Calculated properties

compound, space group, system, theory, remark, E_surf [J m-2]
AgAlGeSe4, I-4, (121) surface, r²SCAN, may be polar, 0.52